## ZnGa2SnN4 (space group Pc)
DFT-r2SCAN results
cell volume per atom: 12.4 A^3/atom

## Ge2Sb2Te3 (space group R-3m)
r²SCAN+rVV10 results
cell volume per atom: 28.3 A^3/atom

## Nb2MoSe (space group P4mm)
r²SCAN with the coupling to phonons results
r2SCAN electronic specific heat coefficient γ, including any spin-orbit correction: 13.53 mJ/(mol K²)

## Mg5Ge2N6 (space group Pmma)
DFT-HSE06 results
theoretical minimum direct band gap: 2.71 eV
theoretical band-gap energy (incl. SOC): 2.71 eV
mass density: 3.81 g/cc
energy above the lowest-energy combination of other phases: 107 meV atom⁻¹

## NaPb2IO6 (space group Pa-3)
Meep, on r²SCAN with the gap of HSE06 results
wire-grid ER (193 nm): 36.0 dB
wire grid polariser transmission at 193 nm: 21 %

## LiCa2NiN2 (space group P-4m2)
DFT-r2SCAN results
mass density: 3.24 g/cc
energy above the lowest-energy combination of other phases: 42 meV atom⁻¹
cohesive energy Ec: 4.07 eV/atom
electronic DOS g(EF): 0.13 per eV per atom

## ScHfN2 (space group R-3m), wavelength: 633, thickness: 10
DFT-r2SCAN results
a* value: -7
CIELAB yellow-blue coordinate b*: 99
C*: 99
solar-weighted absorptance of a planar surface: 24 %
luminous transmittance in daylight (10 nm film): 90 %
width of the photon-energy range with indefinite permittivity: 0.00 eV

## Tl4MgNb2O8 (space group P-31m)
r²SCAN with independent particles and HSE06's gap results
constringence: 14.2
spread in the absorption edge across light polarizations: 0.66 eV
IPA optical dielectric constant: 4.31
maximum theoretical power conversion efficiency (PCE) of a solar absorber layer 500 nm thick: 1.7 %
absorption coefficient at 589 nm: 0.00 per μm

## TiC4 (space group R-3m)
DFT-r2SCAN results
electron-phonon-coupling-weighted log-average phonon energy: 40.7 meV
λL (clean limit, r2SCAN): 62 nm
intrinsic coherence length ξ0 from r²SCAN: 846 nm
twice the first moment of the Eliashberg function α²F(ω) in r2SCAN: 1048 meV²

## La4NdRu4As2P2O6 (space group I4/mmm)
DFT-PBEsol results
E_form: -2.18 eV/atom

## pyrite-type SnO2 (space group Pa-3), temperature: 300
DFT-HSE06 results
κL along the highest-κL direction (BTE, HSE06, 300 K): 20.83 W m⁻¹ K⁻¹
average lattice thermal conductivity without isotope scattering at room temperature from the Boltzmann transport equation using HSE06: 21.56 W m⁻¹ K⁻¹
HSE06-BTE ratio of four-phonon to total scattering for heat-conducting modes at room temperature: 2.2 %
phonon mean free path at 50% cumulative lattice thermal conductivity at room temperature (BTE, HSE06): 55.2 nm
phonon thermal conductivity along a at room temperature from the BTE with HSE06 force constants: 20.83 W m⁻¹ K⁻¹
κL along b at room temperature (BTE, HSE06): 20.83 W m⁻¹ K⁻¹
measured: SnO2 (rutile, P42/mnm): thermal conductivity = 55 W/(m K) (in the basal plane)

## Cu5Si (space group P-62m)
r²SCAN, for the best-conducting or the mean polarisation results
remark: above a zero of ε1 at 4.83 eV that is too damped to count
lowest plasmon excitation energy (polarization-averaged or polarized along the best-conducting direction): 17.16 eV